single Re atom on freestanding monolayer 1H-MoS2 with a top-and-bottom S pair both substituted by O, adsorption geometry, 81-atom sheet under periodic boundary conditions by HSE06+rVV10 on r2SCAN+rVV10 geometries -> E_HOMO − E_vac (atom side) -5.52 eV, lowest unoccupied eigenvalue aligned to the electrostatic vacuum potential on the atom's side -4.30 eV
single Sc atom on freestanding 1H-WSe2 monolayer with two adjacent Se vacancies in the top Se layer, at its adsorption site for approach from above, sheet supercell of 79 atoms by r2SCAN+rVV10 -> E_HOMO − E_vac (atom side) -4.61 eV, lowest unoccupied eigenvalue aligned to the electrostatic vacuum potential on the atom's side -4.13 eV